Calculated properties

r2SCAN on HSE06 geometries run on wurtzite AlN (P63mc), carbon–hydrogen defect pair (C_N–H_i), charge +1, spin 1/2, about Cs symmetry, nucleus: Al with 3 N at 1.83 to 1.88 Å, 1 H at 1.97 Å and 1 C at 2.03 Å, 2.03 Å from the atom with the most spin, mean of 2 alike finished: aluminum-27 nuclear quadrupole coupling eQV_zz/h = 7.50 MHz, Voronoi spin population of the atom = 0.008 electrons
PBEsol on HSE06 geometries run on α-Al2O3 (R-3c), F on O's site next to a vacancy of O, charge 0, spin 1/2, about C1 symmetry, nucleus: Al with 4 O at 1.84 to 1.97 Å and 1 F at 2.07 Å, 2.62 Å from the atom with the most spin (remark: the sign means little, as η is near 1) finished: aluminum-27 nuclear quadrupole coupling eQV_zz/h = -10.1 MHz